Calculated properties

Crystal & Symmetry & System & observed & Theory & Remark & Calculated energy band gap [eV] \\
\hline
K2NiF4-type calcium orthogermanate & - & uniaxial strain ε = +1% along [110] & - & LC-ωPBE & - & 10.6 \\
Ir4 Mg3 Si1 & I4/mmm & - & - & HSE & - & 0.0 \\
HfZrTi2S4Se4 & C2/m & at 4 GPa & - & rVV10 & - & 0.0 \\
corundum-type vanadium sesquioxide & - & +0.5% biaxial strain parallel to (11-20) & unstrained V2O3 (phase not stated): band gap = 0.6 eV (approximate, insulating phase below about 150 K) & r²SCAN & - & 0.0 \\
Ga6 S1 Se3 Te2 & P3m1 & - & - & HSE06+D3(BJ) & - & 1.4 \\
Nb8 Ta1 Zr3 & R3m & lattice fixed to that of Zr3TaCr8 & - & HISS & - & 0.0 \\
In5GaP6 & P3m1 & - & - & r²SCAN & - & 0.8 \\
CuAgSbO3 & Pc & - & - & r2SCAN50+SOC & - & 5.7 \\
CO2 (carbon dioxide) & P42/mnm & relaxed from P41212 & - & HSE06+D3 & - & 8.3 \\
B2 MgLa & Pm-3m & - & band gap = 0 eV (a metal, no gap) & WC & - & 0.0 \\
Pt3 Se4 & R-3m & at 1 gigapascals & - & GGA-PBEsol & - & 0.0 \\
SrBaSb & I4/mmm & on the lattice of SrCaSb & - & mBEEF & - & 0.0 \\
Ti2Cr2C3 & R3m & - & - & GGA-PBEsol & - & 0.0 \\
Ga1 Ni1 O6 Si2 & R3 & - & - & PBEsol+DMFT & - & 2.2 \\
Hf2 S4 Se2 Ti1 & P-3m1 & - & - & HSE06+D3(BJ) & doubtful & 0.4 \\
In2 Mg2 O5 & P63/mmc & - & - & HSE & - & 2.9 \\
Co4 Ir1 Ta1 & F-43m & - & - & HSE & - & 0.0 \\
Ga2 Ge1 S5 & Cmcm & - & - & HSE & - & 1.9 \\
tetragonal calcium titanate perovskite & - & uniaxial strain ε = -0.75% along [110] & unstrained CaTiO3 (perovskite, Pnma): band gap = 3.56 eV & HSE & - & 3.9 \\
B3 Cs1 S5 & P1 & under uniaxial strain of +3% in the [100] direction, other dimensions fixed & - & optB88-vdW & - & 2.5 \\
Cl1 Na1 O2 & Cmcm & - & - & B1WC & - & 3.6 \\
C16H16N2S4 & P-1 & - & - & DD-RSH-CAM & - & 4.5 \\
Al2 Hg1 O4 & P-42m & - & - & QSGW & - & 4.7 \\
Cl2 F1 La1 & P63/mmc & - & - & HSE06+D3 & - & 6.0 \\